When a Hf atom (bonded to 4 I, and to 2 O of the surface) of intact adsorbed HfI4 on pristine (-111) facet of m-HfO2 (areal coverage of 0.76 per square nanometer) is calculated with PBEsol ΔSCF on r2SCAN+rVV10 geometries (remark: not checked against measurements; less sure for a transition metal in a compound), the Hf 4f7/2 core-level shift with respect to Hf bound to 4 I atoms in gaseous HfI4 is -1.44 eV.